Sr5InGe2 (I4/mcm) by r2SCAN meta-GGA → log-log slope of magnetic moment versus volume 0.07, B 29.3 GPa